Computed values

We ran r2SCAN with HSE06 band edges on the Fe₃Ga/α-Ga₂O₃(0001) contact (remark: this method failed its lab check) and found that its electron barrier is 1.57 eV and its hole barrier is 3.06 eV.
When S substituting for C at the Mo(110)/4H-SiC(0001) interface (1.22×10¹⁴ per cm²) is calculated with r²SCAN (remark: the cell has a built-in field; a lone dopant may differ; an idealized interface; this method failed its lab check on Si and Ge), the electron barrier is 1.45 eV and the hole barrier is 1.15 eV.